Calculated properties

[DFT-LDA] Pt4Ni (I4/m): computed bandgap energy = 0.00 eV
[PET-OMAD-S (machine-learned potential)] AlB2-type MgB2 (P6/mmm): lowest zone-center optical phonon frequency (negative if imaginary) = 326.4 cm-1
[HSE06 hybrid DFT] CaYSeS (R3m), +2.4% shear deformation between [0001] and [1-100]: lowest zone-center optical phonon frequency (negative if imaginary) = 150.8 cm-1
[WC] AuAs (Cmcm), in the AuSb lattice (remark: doubtful: it relaxed to a cell whose proportions differ from the given one's by over 8%): density of states within about 0.2 eV of the Fermi energy = 0.595 states/eV per atom, Fermi-surface average of vF = 5.607 10⁵ m/s
[GGA-PBEsol] ordered AlP0.5Sb0.5 (Pmc21), under 2 GPa (remark: without LO-TO splitting): ω_max(Γ) = 438 cm-1
[GGA-PBEsol] ordered Ta1.5Nb0.5Mo (P4/mmm): bulk modulus B0 = 224 GPa
[PET-OMAD-S (machine-learned potential)] HfMo3 (P4/mmm): polycrystalline shear modulus in the Voigt-Reuss-Hill approximation = 59.40 GPa, Hill Young's modulus EH = 162.2 GPa, stiffness matrix element C11 = 275.5 GPa, stiffness matrix element C12 = 188.3 GPa, stiffness matrix element C13 = 142.1 GPa, stiffness matrix element C33 = 315.8 GPa
[HSE06+BSE] Zn3WN4 (I-42m): n_BSE(589 nm) = 2.687
[r²SCAN+D3(BJ)] MgSc2Te4 (R-3m) (remark: without LO-TO splitting): ω_max(Γ) = 270 cm-1
[optB88-vdW] W2VSi6 (Fmmm): computed bandgap energy = 0.00 eV
[r²SCAN+rVV10] SnFe2I6 (C2/m): average distance from the Sn site to its 6 nearest neighbors = 3.136 Å
[r²SCAN+rVV10] BaZnOSe (P3m1): formation energy = -1.98 eV atom⁻¹